We ran transition-state theory on rev-vdW-DF2//r²SCAN+rVV10 on dicobalt hexacarbonyl tert-butylacetylene adsorbed on a-Si$_3$N$_4$ slab terminated by NH$_2$ (4.3 nm⁻²) and NH (4.3 nm⁻²) (supercell area 1.16 nm², p$_{gas}$ = 10 Pa) (remark: not checked against measurements; a lower, reacted state exists; one patch of a glass that a learned potential made; the slab has a lower form) and found that its log₁₀ of the equilibrium fractional surface coverage of the undissociated molecule at 250 °C, reactions excluded is -7.8.

When the reaction O-H* + Ru(acac)3 → O-Ru(acac)2* + Hacac (Ru(acac)3 = tris(acetylacetonato)ruthenium) at a full inhibitor layer of acetic acid (bound by AcOH + OH* → C2H3O2* + H2O; 3.4 per nm²), less one molecule per cell, on amorphous SiO$_2$ with 4.1 OH per 100 Å² of surface (supercell area 1.45 nm², p$_{gas}$ = 10 Pa) is calculated with transition-state theory on HSE06-D3(BJ)//r²SCAN+rVV10 (remark: not checked against measurements; from a constrained structure, not a true saddle; one patch of a glass that a learned potential made; the slab has a lower form; the top may be a constrained point on the way into the layer; with estimated vibrations), the log10 of the reactive sticking probability at 250 °C is -14.6.

When the reaction O-H* + HfCl4 → O-HfCl3* + HCl at a full inhibitor layer of methanethiol (bound by MeSH + OH* → CH3S* + H2O; 3.3 per nm²), less one molecule per cell, on amorphous HfO2 with 6.7 OH per nm² (1.19 nm² cell) is calculated with r²SCAN+rVV10 (remark: not checked against measurements; one patch of a glass that a learned potential made), the overall reaction energy, separated reactants to separated products is -0.46 eV.

We ran transition-state theory on optB88-vdW//r²SCAN+rVV10 on the reaction [C4H9S]* + AlH3(NMe3) → H* + [C4H9S]AlH2(NMe3)* (AlH3(NMe3) = trihydrido(trimethylamine)aluminium) at a full inhibitor layer of butanethiol (bound by BuSH → C4H9S* + ½ H2; 5.7 per nm²), less one molecule per cell, on clean (0001) facet of Ru (supercell area 1.57 nm², p$_{gas}$ = 10 Pa) (remark: not checked against measurements; a higher saddle may lie on the way; an upper limit; other bonds change too; with estimated vibrations) and found that its log10 of the net turnover frequency in s⁻¹ at 150 °C, neglecting competing reactions is 4.4, its log10 of the net turnover frequency in s⁻¹ at 250 °C, neglecting competing reactions is 4.4 and its log10 of the net turnover frequency in s⁻¹ at 350 °C, neglecting competing reactions is 3.9.

We ran rev-vdW-DF2//r²SCAN+rVV10 on the reaction MoCl5 → MoCl5* (between the inhibitors) at a full inhibitor layer of 1,2-ethanedithiol (bound by ethanedithiol → C2H5S2* + ½ H2; 3.4 per nm²) on bare TiN(100) slab (A = 1.78 nm² per cell) (remark: not checked against measurements; the inhibitors move aside, over an unknown barrier; the reference layer relaxed to a lower form; the top may be a constrained point on the way into the layer) and found that its E$_{TS}$ relative to the separated reactants is -1.04 eV.

We ran rev-vdW-DF2//r²SCAN+rVV10 on the reaction [C2H5O]* + Hf(NMe2)4 → NMe2* + [C2H5O]Hf(NMe2)3 (Hf(NMe2)4 = tetrakis(dimethylamido)hafnium) at a full inhibitor layer of ethanol (bound by EtOH → C2H5O* + ½ H2; 4.7 per nm²) on clean (111) facet of Cu (A = 1.48 nm² per cell) (remark: not checked against measurements; from a constrained structure, not a true saddle; the top may be a constrained point on the way into the layer) and found that its E$_{TS}$ relative to the separated reactants is 0.25 eV.

We ran HSE06-D3(BJ)//r²SCAN+rVV10 on the reaction O-H* + MoCl5 → O-MoCl4* + HCl at a full inhibitor layer of benzoic acid (bound by PhCOOH + OH* → C7H5O2* + H2O; 4.5 per nm²) on amorphous Al$_2$O$_3$ with 7.2 OH per 100 Å² of surface (A = 1.11 nm² per cell) (remark: not checked against measurements; from a constrained structure, not a true saddle; its electronic state is in doubt; one patch of a glass that a learned potential made; the slab has a lower form) and found that its transition-state energy relative to the adsorbed state is 4.65 eV.

When the reaction MoF6 → MoF4* + F* + F* at a full inhibitor layer of ethanol (bound by EtOH → C2H5O* + ½ H2; 5.9 per nm²) on clean (110) facet of Mo (supercell area 1.54 nm², p$_{gas}$ = 10 Pa) is calculated with transition-state theory on rev-vdW-DF2//r²SCAN+rVV10 (remark: not checked against measurements; an upper limit; the inhibitors move aside, over an unknown barrier; with estimated vibrations), the log10 of the reactive sticking probability at 400 °C is 0.0.

We ran transition-state theory on optB88-vdW//r²SCAN+rVV10 (no better than guessing on published processes) on the initial uptake of methoxo(methyl)bis(methylcyclopentadienyl)hafnium with no inhibitor on bare Cu(111) compared with bare amorphous HfO$_2$ (precursor supplied at 10 Pa) (remark: r2SCAN+rVV10 missed its lab check on sticking probabilities; first steps on ideal surfaces, not a film's selectivity; one patch of a glass that a learned potential made; the limits are for a further step that takes 1 s or no time; this approach missed its lab check on selectivity; uptake on Cu(111) may be too high; uptake on bare HfO2 may be too high) and found that its lower limit of log10 of the uptake rate on Cu(111) over that on bare HfO$_2$ at 150 °C is -10.3, its lower limit of log10 of the uptake rate on Cu(111) over that on bare HfO$_2$ at 250 °C is -9.7, its lower limit of log10 of the uptake rate on Cu(111) over that on bare HfO$_2$ at 350 °C is -9.3, its log10 uptake-rate ratio Cu(111) / bare HfO$_2$, upper limit, at 150 °C is -2.1, its log10 uptake-rate ratio Cu(111) / bare HfO$_2$, upper limit, at 250 °C is -3.1 and its log10 uptake-rate ratio Cu(111) / bare HfO$_2$, upper limit, at 350 °C is -3.7.

When H2O adsorbed on a full inhibitor layer of benzenethiol (bound by PhSH → C6H5S* + ½ H2; 2.0 per nm²) on bare W(110) (1.48 nm² cell, gas at 10 Pa) is calculated with transition-state theory on rev-vdW-DF2//r²SCAN+rVV10 (remark: r2SCAN+rVV10 missed its lab check on layers' densities and losses), the log₁₀ of the equilibrium fractional surface coverage of the undissociated molecule at 250 °C, reactions excluded is -8.1.

We ran rev-vdW-DF2//r²SCAN+rVV10 on the reaction Hacac → C5H8O2* (in which its C bonds to the surface's N; Hacac = acetylacetone (enol)) on bare TaN(100) (cubic, distorted) (A = 1.54 nm² per cell) (remark: r2SCAN+rVV10 missed its lab check on barriers; a structure isn't fully relaxed; its electronic state is in doubt; the ideal slab's distortion is peculiar to this cell) and found that its transition-state energy relative to the adsorbed state is 1.78 eV and its E$_{TS}$ relative to the separated reactants is -1.24 eV.